optB88-vdW on rev-vdW-DF2 geometries gives an ordered monolayer of the phosphonic acid C8H19O3P (R-PO(OH)2 → RPO3* + H2, R = octyl) on Ag(111) (clean surface) (molecules packed at 3.97 per nm², 2 to a cell) (remark: not checked against measurements; noisy by about 0.05 eV) a work function of the surface without the monolayer of 4.81 eV.

LC-ωPBE-D3(BJ)/SMD//B3LYP-D4 predicts that Si-O bond cleavage in Si(CH2SiH3)(OH)2-OSiH3 by HF2⁻ in water (cluster model of a low-k film or silane monolayer) (3 additional explicit water molecules, 1 M etchant, associative mechanism) (remark: this method missed its lab check; the change with temperature is unreliable) has a log10 k (Eyring, per bond, k in s⁻¹, 80 °C, 1 M etchant) of 1.8.